Computed values

HSE06 gives AgCuFr₂O₄ (Amm2) (uniaxial strain ε = +3% along [100]) a mean atomic volume of 25 A^3/atom.

HISS predicts that ordered Pt₃Si₁.₅Ge₀.₅ (C2/m) has a mean atomic volume of 15 A^3/atom.

r2SCAN+rVV10 gives VInCaF₆ (P312) a mean atomic volume of 17 A^3/atom.

optB88-vdW gives Cu₃Nb (Pm3̄m) a mean atomic volume of 14 A^3/atom.

MS-B86bl predicts that PdCoTi₂La (I4mm) has a mean atomic volume of 19 A^3/atom.

PBEsol gives Zn₄Mg₄S₇Se (P3m1) a mean atomic volume of 21 A^3/atom.

MACE-MPA-0+D3(BJ) (machine-learned potential) predicts that LuTiNO2 (I212121) has a mean atomic volume of 11 A^3/atom.

LDA predicts that Mo₃Nb (P4/mmm) has a mean atomic volume of 15 A^3/atom.